First-principles data

compound, symmetry, system, theory, remark, specific surface energy [J m-2], measured
delta-hafnium(III) nitride, -, "(001) surface, 18.2 Å film", WC, doubtful: it includes the strain energy of another functional's geometry, 1.69, -
IrCoGe2, P21, "(100) surface, 4.7 Å film", PET-OMat-S (machine-learned potential), -, 1.02, -
zinc blende tantalum(IV) carbide, -, "(110) surface, 5.0 Å film", PET-OMat-S (machine-learned potential), -, 1.95, TaC (phase not stated): mean surface energy = 1.29 J/m² (1373 K)
Pb2SeTe, "R-3m, #166", "(11-20) surface, 4.5 Å film", PBEsol, -, 0.28, -
wurtzite aluminium antimonide, -, "(11-20) surface, 8.7 Å film", r²SCAN, -, 0.58, -
molybdenum tetraboride (MoB4), "Immm, #71", "(110) surface, 10.1 Å film", PBEsol, -, 2.29, -
Al2In3As2Sb3, "Imm2, #44", "(100) surface, 6.7 Å film", PET-OMat-S (machine-learned potential), -, 0.46, -
rock salt silver monochloride, -, "(001) surface, 10.9 Å film", r²SCAN, doubtful: it includes the strain energy of another functional's geometry, 0.18, -
MnNbN, "I4_1md, #109", "(110) surface, 4.5 Å film", PBE, -, 1.88, -
MoTiSi2, "Pmn2_1, #31", "(100) surface, 5.9 Å film", PBE, -, 1.89, -
antifluorite dipotassium hexachloroplatinate, -, "(110) surface, 6.9 Å film", PBEsol, -, 0.10, -
FePt2Ni, Pmmm, "(110) surface, 8.6 Å film", PBE, doubtful: it includes the strain energy of another functional's geometry, 1.64, -
nickel monosilicide (NiSi), "Pmmn, #59", "(110) surface, 8.8 Å film", PBEsol, -, 1.16, -
CoFe4, "C2/m, #12", "(001) surface, 10.3 Å film", MEAM (force field), -, 2.35, -
pyrite-type ZnSe2, Pa-3, "(110) surface, 8.8 Å film", MACE-MPA-0+D3(BJ) (machine-learned potential), -, 0.56, -
zinc blende indium monoarsenide, -, "(110) surface, 6.6 Å film", PBE, -, 0.48, "surface energy = 0.43 J/m² (single crystal, (110) face, indentation)"